compound  case  method  remark  final-state (screening) part of the O 1s shift (relative to the substrate's own line) [eV]
hydroxylated wurtzite ZnO(0001) surface with 5.6 OH per nm² in bridge sites  surface O atom (bonded to H and Zn, and to B of the adsorbate; 0.7 Å above the adsorbate-free surface's top heavy atom) beside reacted BCl3 (split into BCl (on O) and 2 × Cl (on Zn)), coverage 0.92 per nm²  r²SCAN ΔSCF on r²SCAN+rVV10 geometries  its lab check passed, but had no case like this; the slab has an unscreened polarization field; other products may be lower  1.76